First-principles data

Cd$_4$Zn$_3$Te$_7$ (cadmium zinc telluride) in Imm2 by Stillinger-Weber (force field) -> atomic volume 31.5 Å3/atom